First-principles data

HSE06 gives S on O's site in monoclinic HfO2 (P21/c) (remark: the host may rearrange around S_O(+6); S_O(+6) may not be converged) a metastable transition level above valence band (+6/+5) of 1.72 eV and a metastable transition level below conduction band (+6/+5) of 3.97 eV.